| compound | space group | functional | linear thermal expansion coefficient along the a axis at 300 K (r2SCAN) [ppm/°C] | axial thermal expansivity along b at T = 300 K from r²SCAN [ppm/°C] | c-axis CTE at 300 K (r2SCAN) [ppm/°C] |
|---|---|---|---|---|---|
| TmRh₃B₂ | P6/mmm | r²SCAN, quasi-harmonic to first order | 4.8 | 4.8 | 20.5 |